With DFT (r2SCAN), we obtain for NiPdPtAl in I-4m2 a site moments (Ni) of 0.59 μB.
With r2SCAN+rVV10, we obtain for TlInNpCl6 in P42nm an electron density of states mass of 18 m_e, an effective density of conduction states at 300 K of 1.9e+21 per cm³, a distance to the next conduction band of its spin of 0.00 eV, a hole mass of 1.4 m_e, a hole density of states mass of 1.3 m_e and an effective density of valence states at 300 K of 3.9e+19 per cm³.
With DFT (r2SCAN), we obtain for Ba2Al2Ge2P in C2/m a reflectance (450 nm) of 41 %, a reflectance (550 nm) of 37 %, a reflectance (633 nm) of 36 % and a reflectance (650 nm) of 36 %.
Calculations on Ca(PF6)F in P-1 with DFT (r2SCAN) yield an elastic constant (C11) of 100 GPa, an elastic constant (C12) of 21.6 GPa, an elastic constant (C13) of 17.9 GPa, an elastic constant (C22) of 83.2 GPa, an elastic constant (C23) of 47.3 GPa and an elastic constant (C33) of 76.0 GPa.
With hybrid DFT (HSE06), we obtain for CuSeO4 (copper(II) selenate) in C2221 a computed band gap of 3.78 eV.
Calculations on Ca2MgPt2Al3 in Cm with DFT (r2SCAN) yield a unscreened plasma energy of free electrons of 4.19 eV, a least unscreened plasma energy over polarisations of 3.10 eV, a lowest plasmon of 13.37 eV, a plasmonic quality −ε1/ε2 at 633 nm of 0.76, a sunlight absorbed by an opaque piece of 38 % and a daylight through a 10 nm film of 41 %.
With DFT (r2SCAN), we obtain for La2CF in R3m a field gradient Vzz (C) of 0.36 ×10²¹ V/m², a field gradient's asymmetry (C) of 0.00, a field gradient Vzz (F) of -0.24 ×10²¹ V/m² and a field gradient's asymmetry (F) of 0.00.
With DFT (r2SCAN), we obtain for CaLa2NpN4 in Fmm2 a magnetisation of 0.25 T.
Calculations on Nb2W5 in R-3m with DFT (r2SCAN) (remark: metallic, and in good metals electrons carry most of the heat) yield an electronic thermal conductivity by Wiedemann Franz at 300 K of 160 W/(m K), a bulk over shear modulus of 2.30, a longitudinal sound speed of 5.21 km/s, a transverse sound speed of 2.73 km/s, a mean sound speed of 3.06 km/s, a Debye temperature of 358 K and a minimum lattice thermal conductivity of 0.92 W/(m K).
With r2SCAN shifted to the HSE06 gap, we obtain for CuRhF6 in R-3 a refractive index at 589 nm (across c) of 0.22 and a refractive index at 589 nm (along c) of 0.13.
With DFT (r2SCAN), we obtain for Zr3PdPt2In2Al in Amm2 an absorption of a small sphere in water (400 to 700 nm) of 13 μm²/μm³ and an absorption of a small sphere in water (700 to 1350 nm) of 3.8 μm²/μm³.
With DFT (r2SCAN), we obtain for RhTaO4 in Cmmm a mean Bader basin volume (Rh) of 11.7 Å³, a mean Bader basin volume (Ta) of 9.2 Å³ and a mean Bader basin volume (O) of 11.5 Å³.